Calculated properties

[r2SCAN+D4] hexagonal Ge2Sb2Te5: V/N = 30.7 Å³ per atom
[PBEsol+DMFT at 600 K with J = 0 eV and a fixed double counting] Nb2CoB2 (P4/mbm), j: 0.0, double counting: fixed, bands: pbesol, kelvin: 600: DMFT magnetic-ion character of the band-edge states (lesser of the two edge values, 0 if there is no gap or a broad band defines it) = 0.00 %
[HSE06] Mg4Se3S (R3m): calculated direct gap Eg^dir = 3.65 eV
[r²SCAN] Dy3Ir7B2 (R-3m), (10-14) surface: workfunction = 3.72 eV
[r²SCAN] AcNiGa3 (I4mm): V/N = 19.8 Å³ per atom
[r²SCAN] Cu3Ga3SiSe8 (P-4): rigidity modulus = 30 GPa, Young's modulus of elasticity = 78 GPa
[r²SCAN] YMg2Fe9 (R-3m): rigidity modulus = 63 GPa, Young's modulus of elasticity = 156 GPa
[r²SCAN] Y3ZnIn2 (P-3m1), (11-21) slab (remark: perhaps lowered by a distortion): surface energy per unit area = 1.10 J m⁻²
[r2SCAN+rVV10] henmilite (Ca2Cu[B(OH)4]2(OH)4) (P-1): calculated band gap = 1.99 eV
[r²SCAN] Ni6Si2B (P-62m): magnetic moment = 0.00 μB per atom
[HSE06] ScCo3SiC (P6/mmm): HSE06 bulk modulus = 236 GPa, shear modulus calculated with the HSE06 hybrid functional = 135.5 GPa, E (HSE06) = 341 GPa
[r2SCAN+U] KMn3O6 (C2/m): largest atom-resolved magnetic moment = 3.37 μB, Js = 0.00 T, energy of the lowest non-ferromagnetic order relative to the ferromagnetic state = -9 meV per magnetic atom